First-principles data

Crystal & Case & Method & Remark & N$_α$ − N$_β$ at R = 0.8 Å \\
\hline
two-atom system of uncharged Ga and Sr in free space & lowest-energy spin-unrestricted solution found & scalar-relativistic CCSD(T) & unlike r2SCAN's & 1 \\